Simulation summary

formula  system  functional  remark  result
SiCl4 adsorbed on Si-terminated CoSi2(111) precovered with 2.7 Me-amd per nm²  1.49 nm² cell, Me-amd: N,N'-dimethylacetamidinate  rev-vdW-DF2  the layer has a lower arrangement that the search missed  longest intra-adsorbate Cl-Si bond length 2.06 Å
CO-precovered (3.0 nm⁻²), Si-terminated Mo3Si(110) with adsorbed Si2Cl6  periodic surface cell of 1.35 square nanometres  rev-vdW-DF2  -  longest intra-adsorbate Cl-Si bond length 2.07 Å; internal Si-Si bond length of the adsorbate 2.35 Å